DFT results

1. melt-quenched amorphous InGaZnO4 (quench rate 270 K/ps), O atom (bonded to 1 In, 1 Ga and 2 Zn; 3.67 Å from the defect) at interstitial H (charge +1; as a hydroxyl; nearest metals Zn at 2.4 Å, In at 2.6 Å, Ga at 2.6 Å, In at 2.8 Å and In at 2.9 Å): r2SCAN (remark: such values missed their lab check; a learned potential made the glass) C_Q (e²qQ/h) of ¹⁷O -2.23 MHz, quadrupolar asymmetry 0.62